Calculated properties

gas-phase reaction MoOCl4 + HOSiH2OSiH2OH → MoO(OSiH2OSiH2OH)Cl3 + HCl, second reactant: a molecular model of a pair of neighbouring silanols; surface modeled: silica by ωB97X-D3(BJ) (remark: the new group bends back onto the metal, which a surface may not allow) => reaction entropy at 298 K and 1 bar -53.5 J/(mol K), zero-point contribution to the reaction enthalpy -7.1 kJ/mol
gas-phase ligand exchange MoO2(acac)2 + Si2H6 → MoH(O)2(acac) + CH3C(O)CHC(CH3)OSiH2SiH3, acac: acetylacetonate by ωB97X-D3(BJ) => reaction entropy at 298 K and 1 bar 42.3 J/(mol K), zero-point contribution to the reaction enthalpy 2.8 kJ/mol
gas-phase abstraction Ru(dmbd)(CO)3 + NH2 → Ru(CH3C(CH2)C(CH2)CH2)(CO)3 + NH3, dmbd: 2,3-dimethylbutadiene by ωB97X-D3(BJ) => reaction entropy at 298 K and 1 bar 4.7 J/(mol K), zero-point contribution to the reaction enthalpy 3.7 kJ/mol
ligand-exchange pathway from CuI + Si₂H₆ to CuH + SiH₃SiH₂I in the gas phase by ωB97X-D3(BJ) => reaction entropy at 298 K and 1 bar 6.1 J/(mol K), zero-point contribution to the reaction enthalpy -6.8 kJ/mol
gas-phase oxidative addition of NH₃ to IrCl(CO)₃ to form IrH(NH₂)Cl(CO)₃ by ωB97X-D3(BJ) => reaction entropy at 298 K and 1 bar -146.2 J/(mol K), zero-point contribution to the reaction enthalpy 3.4 kJ/mol
gas-phase ligand exchange Cu(Me-amd) + AlCl3 → CuCl + Al(Me-amd)Cl2, Me-amd: N,N'-dimethylacetamidinate by ωB97X-D3(BJ) => reaction entropy at 298 K and 1 bar -12.8 J/(mol K), zero-point contribution to the reaction enthalpy 3.6 kJ/mol
the gas-phase ligand exchange ZnCl2 + AlH(CH3)2 → ZnHCl + Al(CH3)2Cl by ωB97X-D3(BJ) => reaction entropy at 298 K and 1 bar 2.5 J/(mol K), zero-point contribution to the reaction enthalpy 1.4 kJ/mol
the gas-phase ligand exchange In(CH3)3 + SiH(CH3)3 → InH(CH3)2 + Si(CH3)4 by ωB97X-D3(BJ) => reaction entropy at 298 K and 1 bar -26.1 J/(mol K), zero-point contribution to the reaction enthalpy -1.8 kJ/mol
gas-phase silylation reaction TiCl₄ + SiH₄ → Ti(SiH₃)Cl₃ + HCl by ωB97X-D3(BJ) => reaction entropy at 298 K and 1 bar 23.3 J/(mol K), zero-point contribution to the reaction enthalpy -3.9 kJ/mol
the gas-phase silylation MoOCl3 + SiHCl3 → MoO(SiCl3)Cl2 + HCl by ωB97X-D3(BJ) => reaction entropy at 298 K and 1 bar -27.9 J/(mol K), zero-point contribution to the reaction enthalpy -5.7 kJ/mol
ligand-exchange pathway from SiH(CH₃)₃ + AlCl₃ to SiHCl(CH₃)₂ + Al(CH₃)Cl₂ in the gas phase by ωB97X-D3(BJ) => reaction entropy at 298 K and 1 bar 27.7 J/(mol K), zero-point contribution to the reaction enthalpy -2.1 kJ/mol
gas-phase silylation reaction SiH₂I₂ + Si₂H₆ → SiH₃SiHI₂ + SiH₄ by ωB97X-D3(BJ) => reaction entropy at 298 K and 1 bar -6.3 J/(mol K), zero-point contribution to the reaction enthalpy -2.0 kJ/mol
gas-phase silylation reaction CuCl + SiHCl₃ → Cu(SiCl₃) + HCl by ωB97X-D3(BJ) => reaction entropy at 298 K and 1 bar -4.0 J/(mol K), zero-point contribution to the reaction enthalpy -6.1 kJ/mol
the gas-phase reaction C6H5NH2 + cyclo[OSiH2OSiH2OSiH2OSiH2] → C6H5NHSiH2OSiH2OSiH2OSiH2OH, second reactant: a molecular model of a siloxane ring of four Si; surface modeled: silica by ωB97X-D3(BJ) => reaction entropy at 298 K and 1 bar -171.4 J/(mol K), zero-point contribution to the reaction enthalpy 1.8 kJ/mol
ligand-exchange pathway from HfF₄ + AlH₃ to HfHF₃ + AlH₂F in the gas phase by ωB97X-D3(BJ) => reaction entropy at 298 K and 1 bar 24.2 J/(mol K), zero-point contribution to the reaction enthalpy 2.7 kJ/mol
gas-phase conversion of MoOCl₃ to MoOCl₂I via protonolysis by HI with release of HCl by ωB97X-D3(BJ) => reaction entropy at 298 K and 1 bar -5.6 J/(mol K), zero-point contribution to the reaction enthalpy 2.4 kJ/mol
ligand-exchange pathway from In(CH₃)₃ + AlH₃ to InH(CH₃)₂ + AlH₂(CH₃) in the gas phase by ωB97X-D3(BJ) => reaction entropy at 298 K and 1 bar 13.5 J/(mol K), zero-point contribution to the reaction enthalpy 0.8 kJ/mol
gas-phase reaction RuCp2 + Si(OH)3(Si(OH)3) → Ru(Si(OH)3)Cp + Si(OH)3(cyclo[CHCHCHCHCH]), second reactant: a molecular model of an oxygen vacancy, which is an Si-Si bond; surface modeled: silica by ωB97X-D3(BJ) (remark: the new group bends back onto the metal, which a surface may not allow) => reaction entropy at 298 K and 1 bar 39.6 J/(mol K), zero-point contribution to the reaction enthalpy -3.7 kJ/mol
the gas-phase protolysis Ir(MeCp)(cod) + CH3OH → Ir(CH3O)(cod) + MeCpH, MeCpH: 1-methylcyclopentadiene, cod: 1,5-cyclooctadiene by ωB97X-D3(BJ) => reaction entropy at 298 K and 1 bar 33.0 J/(mol K), zero-point contribution to the reaction enthalpy -3.8 kJ/mol
vapor-phase SiCl₂ insertion into a bond of MoF₅ producing Mo(SiCl₂F)F₄ by ωB97X-D3(BJ) => reaction entropy at 298 K and 1 bar -168.1 J/(mol K), zero-point contribution to the reaction enthalpy 7.2 kJ/mol
gas-phase conversion of NiCl₂ to Ni(HCOO)Cl via protonolysis by HCOOH with release of HCl by ωB97X-D3(BJ) => reaction entropy at 298 K and 1 bar 0.8 J/(mol K), zero-point contribution to the reaction enthalpy -12.3 kJ/mol
gas-phase ligand exchange Ru(C2H5)Cp(CO)2 + SiH2Cl2 → RuCpCl(CO)2 + SiH2ClCH2CH3 by ωB97X-D3(BJ) => reaction entropy at 298 K and 1 bar 16.1 J/(mol K), zero-point contribution to the reaction enthalpy -1.4 kJ/mol
SiH₄ oxidative addition at Rh(Me-amd)(CO) forming RhH(Me-amd)(SiH₃)(CO) in the gas phase, Me-amd: N,N'-dimethylacetamidinate by ωB97X-D3(BJ) (remark: the bond is only partly broken in the product) => reaction entropy at 298 K and 1 bar -150.0 J/(mol K), zero-point contribution to the reaction enthalpy 8.3 kJ/mol
gas-phase ligand exchange NiCp2 + Al(CH3)3 → Ni(CH3)Cp + Al(CH3)2Cp by ωB97X-D3(BJ) => reaction entropy at 298 K and 1 bar 40.2 J/(mol K), zero-point contribution to the reaction enthalpy 1.3 kJ/mol
vapor-phase SiF₂ insertion into a bond of SiH₂Cl₂ producing SiH₂ClSiClF₂ by ωB97X-D3(BJ) => reaction entropy at 298 K and 1 bar -154.2 J/(mol K), zero-point contribution to the reaction enthalpy 6.2 kJ/mol
gas-phase reaction Si(CH3)3(N(CH3)2) + Si(OCH3)(OSiH3)3 → Si(CH3)3(OSi(OSiH3)3) + N(CH3)3, second reactant: a molecular model of a methoxy group; surface modeled: silica by ωB97X-D3(BJ) => reaction entropy at 298 K and 1 bar -47.3 J/(mol K), zero-point contribution to the reaction enthalpy 2.9 kJ/mol
gas-phase ligand exchange Ru(Me-amd)2(CO)2 + AlH3 → RuH(Me-amd)(CO)2 + AlH2(Me-amd), Me-amd: N,N'-dimethylacetamidinate by ωB97X-D3(BJ) (ωB97X-V for some structures) => reaction entropy at 298 K and 1 bar 39.9 J/(mol K), zero-point contribution to the reaction enthalpy 8.5 kJ/mol
gas-phase conversion of SiH₂Cl₂ to SiHCl₂NHC(CH₃)₃ via protonolysis by (CH₃)₃CNH₂ with release of H₂ by ωB97X-D3(BJ) => reaction entropy at 298 K and 1 bar -50.9 J/(mol K), zero-point contribution to the reaction enthalpy -19.2 kJ/mol
gas-phase abstraction Pt(MeCp)(CH3)3 + Cl → Pt(cyclo[C(CH2)CHCHCHCH])(CH3)3 + HCl by ωB97X-D3(BJ) => reaction entropy at 298 K and 1 bar 17.6 J/(mol K), zero-point contribution to the reaction enthalpy -17.6 kJ/mol
vapor-phase SiF₂ insertion into a bond of GeCl₄ producing GeCl₃SiClF₂ by ωB97X-D3(BJ) => reaction entropy at 298 K and 1 bar -149.2 J/(mol K), zero-point contribution to the reaction enthalpy 7.5 kJ/mol
gas-phase addition of Si₂H₆ to WO₂Cl₂ to form WO(SiH₃O)(SiH₃)Cl₂ by ωB97X-D3(BJ) => reaction entropy at 298 K and 1 bar -150.3 J/(mol K), zero-point contribution to the reaction enthalpy 8.6 kJ/mol
the gas-phase abstraction Ir(acac)(cod) + H → Ir(CH3C(O)CHC(CH2)O)(cod) + H2, acac: acetylacetonate, cod: 1,5-cyclooctadiene by ωB97X-D3(BJ) => reaction entropy at 298 K and 1 bar 18.2 J/(mol K), zero-point contribution to the reaction enthalpy -8.5 kJ/mol